DFT results

HSE06 gives NiAgGe2 (space group P21/m, monoclinic) an average DOS within approximately ±0.2 eV of the Fermi level of 0.246 states/eV per atom. vdW-DF-cx predicts that MoRu5 (space group Cmmm, orthorhombic) (at 1.5 GPa) has an average DOS within approximately ±0.2 eV of the Fermi level of 1.106 states/eV per atom. LDA predicts that 4H-elemental silver (space group P63/mmc, hexagonal) (+2% uniaxial strain along [11-20], other dimensions held) has an average DOS within approximately ±0.2 eV of the Fermi level of 0.282 states/eV per atom, a Fermi velocity averaged over the Fermi surface of 13.52 10⁵ m/s, a strain energy E_s of 3.648 meV per atom and a longitudinal stress in uniaxial tension (+) or compression (−) of 3.248 GPa. r2SCAN-L predicts that Cd2SnMg2Se5 (space group I4mm) has an average DOS within approximately ±0.2 eV of the Fermi level of 0.091 states/eV per atom. vdW-DF predicts that AlB4N2P3 (space group R3m, rhombohedral) has an average DOS within approximately ±0.2 eV of the Fermi level of 0.124 states/eV per atom. r²SCAN gives ScNbMnFe (space group P42/mmc, tetragonal) (+1.5% biaxial strain in the (001) plane) an average DOS within approximately ±0.2 eV of the Fermi level of 0.859 states/eV per atom, a DOS spin polarization near E_F of -21.92 % and a largest local magnetic moment (spin contribution) of 3.156 Bohr magnetons. r²SCAN gives In5N3Sb2 (space group R3m) (remark: doubtful) an average DOS within approximately ±0.2 eV of the Fermi level of 0.281 states/eV per atom. PBEsol gives Ba2CaAu (space group Pmmn, orthorhombic) (-2.4% biaxial strain in the (100) plane, other dimensions held) an average DOS within approximately ±0.2 eV of the Fermi level of 1.050 states/eV per atom, a strain energy E_s of 6.251 meV per atom and an average in-plane normal stress (+ tensile, − compressive) of -0.987 GPa. HSE06 gives LaCoPtSi2 (space group P4/nmm, tetragonal) an average DOS within approximately ±0.2 eV of the Fermi level of 0.398 states/eV per atom, a DOS spin polarization near E_F of -5.59 % and a largest local magnetic moment (spin contribution) of 1.055 Bohr magnetons. AM05 gives W2Co3PtNi2 (space group Pmm2, orthorhombic) (+1.5% uniaxial strain along [001]) an average DOS within approximately ±0.2 eV of the Fermi level of 0.775 states/eV per atom. HSE06 predicts that FePt6Pd (space group Pmm2, orthorhombic) has an average DOS within approximately ±0.2 eV of the Fermi level of 0.636 states/eV per atom, a DOS spin polarization near E_F of -40.60 % and a largest local magnetic moment (spin contribution) of 3.686 Bohr magnetons. r²SCAN predicts that Nb5Ag (space group Cmmm, orthorhombic) (-1.6% uniaxial strain along [001]) has an average DOS within approximately ±0.2 eV of the Fermi level of 0.920 states/eV per atom, a strain energy E_s of 2.605 meV per atom and a longitudinal stress in uniaxial tension (+) or compression (−) of -2.787 GPa.